DFT results

AM05 predicts that Sb2V2P3Cl3 [Pmm2] (at 0.5 GPa) has a volume per atom of 21.7 Å³ per atom.